Calculated properties

## cubic ordered Mg₀.₅Zn₀.₅Ag [Fm3̄m, No. 225]
RPBE + Boltzmann transport with electron-phonon scattering results
remark: the same calculation in r2SCAN missed its lab check
intrinsic (phonon-limited) resistivity ρ at 295 K: 5.68 μΩ cm
EMFP at 295 K (ρλ product / phonon-limited resistivity): 16.1 nm